Simulation summary

the MnP-type palladium monogermanide (011) surface was studied in DFT (PBEsol), where its work function equals 4.62 eV. Within r2SCAN+rVV10, AlSiTe [R-3m, rhombohedral] is found to have a crystal density of 3.73 g cm⁻³, an energy above the convex hull of competing phases of 0 meV per atom and an E_coh of 3.98 eV/atom. CeRh4B4 [P42/nmc] was studied in DFT (r2SCAN), where its computed energy gap equals 0.00 eV. Within DFT (r2SCAN), In₂Au₂Mg [Pmmn, orthorhombic] is found to have an E_form of -0.41 eV/atom.